Calculated properties

## titanium diboride (P6/mmm), platinum diffusion via vacancies, on the Ti sublattice, in a pair with one Ti vacancy
DFT (r2SCAN) results
Bader atomic charge of platinum in the transition-state configuration: -0.46 e
local magnetic moment on Pt in the transition state: 0 μ_B
relaxation volume ΔV_rel at the transition state: 7.8 Å3
minimum Pt-B distance at the transition state: 2.23 angstrom
minimum Pt-Ti distance at the transition state: 2.64 angstrom

## gas-phase ligand metathesis Pt(acac)2 + SiH2I2 → Pt(acac)I + SiH2IOC(CH3)(CHC(CH3)(O)), acac: acetylacetonate
transition-state theory with Eckart tunneling on ωB97M-V//ωB97X-D3(BJ) results
remark: not checked against measurements; a lower saddle may exist; the pair may be trapped as a complex
common logarithm of the high-pressure limiting rate coefficient in cm³ molecule⁻¹ s⁻¹ at 100 °C: -30.1
common logarithm of the high-pressure limiting rate coefficient in cm³ molecule⁻¹ s⁻¹ at 200 °C: -27.0
common logarithm of the high-pressure limiting rate coefficient in cm³ molecule⁻¹ s⁻¹ at 300 °C: -24.9
common logarithm of the high-pressure limiting rate coefficient in cm³ molecule⁻¹ s⁻¹ at 400 °C: -23.4

## free-standing (010) slab of polar orthorhombic (Pca21) Hf0.5Zr0.5O2 with 6 cation layers, polar axis c, Hf and Zr in alternate planes, 2×1 cell, bare, doped with 1 Si for Hf per 53 Å² cell, dopants in the outermost cation layer
PBEsol on r²SCAN+rVV10 geometries results
remark: not checked against measurements
energy of solution of silicon from α-cristobalite, releasing monoclinic HfO2: -0.221 eV per Si
doping-induced shift of the dopant-side vacuum level relative to the far-side vacuum level: -0.15 eV

## bilayer GeI2 with parallel AbC AbC stacking, atomic planes listed from the bottom, A/B/C for anions and a/b/c for cations
r²SCAN+rVV10 results
perpendicular distance between facing atomic planes of neighbouring layers: 3.422 angstrom
interlayer C-mode frequency (rigid-layer approximation): 12.6 1/cm
layer-breathing mode (LBM) frequency for rigid layers: 24.6 1/cm

## NH2- and NH-covered beta-phase Si3N4(0001) (6.0 and 6.0 per nm², respectively), Si atom (in a molecule with no bond to the surface; bonded to 2 H and 2 N) of intact adsorbed SiH2(NEt2)2, surface concentration Γ = 0.67 nm⁻²
HSE06 ΔSCF on r²SCAN+rVV10 geometries results
remark: its lab check passed, but had no case like this
BE(Si 2p3/2) relative to E_vac of the surface prior to adsorption (single-line experimental calibration): 105.47 eV
silicon 2p3/2 core-electron binding energy shift (ΔCEBE) from the same level in the substrate: 0.79 eV

## wurtzite AlN (P63mc), B on Al's site next to Ge on Al's site, charge +1, atom: N with 1 B at 1.78 Å, 1 Ge at 1.91 Å and 2 Al at 1.96 Å, 1.8 Å from the defect
HSE06 ΔSCF on r²SCAN geometries results
remark: such values missed their lab check
N 1s core-level shift (CLS) referenced to the ideal bulk crystal: 1.34 eV

## ferroelectric Pca2_1 Hf0.5Zr0.5O2(001) film sandwiched between Mo(110) electrodes under short-circuit conditions, 8 cation planes thick, ordered alloy, bcc Mo strained to fit the film, abrupt single-domain model, polarization counted from cubic fluorite, with Zr in place of all the outermost cations at its top interface, polarized toward the top interface
RPBE on r²SCAN+rVV10 geometries results
remark: the same calculation in HSE06 missed its lab check
n-type Schottky barrier with polarisation pointing away from the interface: 1.47 eV
electron barrier height for polarization directed toward the interface: 1.99 eV
hole barrier Φh at the interface with negative bound polarization charge: 2.70 eV
p-type Schottky barrier with polarisation pointing towards the interface: 2.18 eV

## gaseous SiH2(SiMe3), name: dihydrido(trimethylsilyl)silicon
binary-encounter-Bethe (BEB) theory on Hartree-Fock orbitals with an ωB97M-V threshold results
remark: this method missed its lab check
total electron ionization (EI) cross-section maximum: 16.4 Å²